First-principles data

- cubic RbI(100)/hexagonal BN(0001) interface: r²SCAN+rVV10 with HSE06 band edges hole barrier from RbI into BN 0.97 eV, electron barrier from BN into RbI 0.06 eV
- tetragonal AgGaSe2(101)/tetragonal MgSiAs2(101) interface, fit 2: r²SCAN+rVV10 with dielectric-dependent hybrid r²SCAN band edges (remark: this method missed its lab check) hole barrier from AgGaSe2 into MgSiAs2 -0.81 eV, electron barrier from MgSiAs2 into AgGaSe2 -1.19 eV
- R-3m RbLaO2(0001) on Fm-3m HfO2(111): r²SCAN+rVV10 with HSE06 band edges hole barrier from RbLaO2 into HfO2 4.25 eV, electron barrier from HfO2 into RbLaO2 3.56 eV
- tetragonal CdZnTe2(001) [zincblende (100)]/tetragonal HgCdTe2(001) [zincblende (100)] interface, fit 2: r²SCAN+rVV10 with dielectric-dependent hybrid r²SCAN band edges (remark: not checked against measurements) hole barrier from CdZnTe2 into HgCdTe2 -0.20 eV, electron barrier from HgCdTe2 into CdZnTe2 1.11 eV
- rhombohedral GeSb2Te4(0001)/hexagonal Al5C3N(0001) interface: r²SCAN+rVV10 with HSE06 band edges hole barrier from GeSb2Te4 into Al5C3N 0.52 eV
- P63mc GaN(11-20) on Pmc21 InGaN2(010) [wurtzite (10-10)]: r²SCAN+rVV10 with HSE06 band edges hole barrier from GaN into InGaN2 -0.26 eV, electron barrier from InGaN2 into GaN 1.35 eV
- P21/c Ag2SiS3(001) on Pm-3m BaZrO3(100): r²SCAN+rVV10 with HSE06 band edges hole barrier from Ag2SiS3 into BaZrO3 1.70 eV, electron barrier from BaZrO3 into Ag2SiS3 -0.47 eV
- P-4m2 AlInAs2(100) [zincblende (110)] on I-42d CuInSe2(110): HSE (remark: not checked against measurements) hole barrier from AlInAs2 into CuInSe2 0.16 eV, electron barrier from CuInSe2 into AlInAs2 0.84 eV
- orthorhombic LaOS(201)/trigonal BaSb2O6(11-20) interface: r²SCAN+rVV10 with HSE06 band edges hole barrier from LaOS into BaSb2O6 2.98 eV, electron barrier from BaSb2O6 into LaOS 0.63 eV
- chalcopyrite CaGeN2(110)/orthorhombic BiF3(101) interface: r²SCAN+rVV10 with HSE06 band edges hole barrier from CaGeN2 into BiF3 3.30 eV
- cubic InSb(111)A/cubic HfO2(111) interface: r²SCAN+rVV10 with HSE06 band edges hole barrier from InSb into HfO2 4.19 eV, electron barrier from HfO2 into InSb -1.16 eV
- P42/mnm GeO2(100) on Pm-3m KHgF3(100): r²SCAN+rVV10 with HSE06 band edges hole barrier from GeO2 into KHgF3 -0.36 eV, electron barrier from KHgF3 into GeO2 1.23 eV
- monoclinic Cu2SiSe3(010)/cubic ScNiBi(110) interface: r²SCAN+rVV10 with HSE06 band edges hole barrier from Cu2SiSe3 into ScNiBi -0.80 eV, electron barrier from ScNiBi into Cu2SiSe3 0.41 eV
- cubic Sc2O3(110)/cubic Lu2O3(110) interface: r²SCAN+rVV10 with HSE06 band edges hole barrier from Sc2O3 into Lu2O3 0.05 eV, electron barrier from Lu2O3 into Sc2O3 0.02 eV
- cubic CsPbF3(100)/tetragonal CdSiAs2(110) interface: r²SCAN+rVV10 with HSE06 band edges hole barrier from CsPbF3 into CdSiAs2 -1.09 eV
- wolframite InNbO4(010)/trigonal CaCd2Sb2(0001) interface: r²SCAN+rVV10 with HSE06 band edges hole barrier from InNbO4 into CaCd2Sb2 -3.25 eV, electron barrier from CaCd2Sb2 into InNbO4 1.04 eV
- tetragonal AgInS2(110)/tetragonal AgAlSe2(110) interface, fit 2: r²SCAN+rVV10 with HSE06 band edges (remark: not checked against measurements) hole barrier from AgInS2 into AgAlSe2 -0.05 eV, electron barrier from AgAlSe2 into AgInS2 -0.91 eV
- cubic AlP(110)/cubic Si(110) interface: r²SCAN+rVV10 with dielectric-dependent hybrid r²SCAN band edges hole barrier from AlP into Si -1.28 eV [experimental value: the interface of AlP with Si: valence band offset = 1.35 eV (Si's edge is the higher)]
- F-43m CdTe(110) on F-43m GaAs(110): HSE (remark: this method missed its lab check) hole barrier from CdTe into GaAs -0.41 eV, electron barrier from GaAs into CdTe -0.45 eV [experimental value: the interface of GaAs with CdTe: valence band offset = 0.08 eV (in size, (001) face, average, CdTe(001) on GaAs(001), photoemission), conduction band offset = 0.13 eV (GaAs's edge is the higher, (110) face, crystalline CdTe on cleaved GaAs(110), photoemission)]
- cubic LaAlO3(100)/kesterite Cu2ZnSnS4(001) interface: r²SCAN+rVV10 with HSE06 band edges hole barrier from LaAlO3 into Cu2ZnSnS4 -2.19 eV, electron barrier from Cu2ZnSnS4 into LaAlO3 1.35 eV
- tetragonal CuGaS2(101)/tetragonal CuAlS2(101) interface, fit 2: r²SCAN+rVV10 with dielectric-dependent hybrid r²SCAN band edges (remark: not checked against measurements) hole barrier from CuGaS2 into CuAlS2 0.40 eV, electron barrier from CuAlS2 into CuGaS2 -0.75 eV
- monoclinic Al2O3(100)/tetragonal Pb2ZrTiO6(110) [perovskite (100)] interface: r²SCAN+rVV10 with HSE06 band edges hole barrier from Al2O3 into Pb2ZrTiO6 -0.76 eV
- Fd-3m Si(110) on F-43m CuCl(110): r²SCAN+rVV10 with HSE06 band edges (remark: this method missed its lab check) hole barrier from Si into CuCl 0.83 eV, electron barrier from CuCl into Si -0.42 eV
- trigonal Rb2PtC2(11-20)/cubic SiC2N4(111) interface: r²SCAN+rVV10 with HSE06 band edges hole barrier from Rb2PtC2 into SiC2N4 2.32 eV, electron barrier from SiC2N4 into Rb2PtC2 -1.76 eV